Simulation summary

Sr2YAgTe4 (P2/m) by DFT (PBEsol) -> ΔHf -1.24 eV atom⁻¹